HSE06 hybrid DFT gives hcp Kr (space group P63/mmc) a theoretical band gap of 8.68 eV. Measurements on Kr (solid, Fm-3m) find a band gap of 11.7 eV.

r2SCAN meta-GGA gives Sc5Ir6Ga (space group No. 71) a theoretical band gap of 0.00 eV.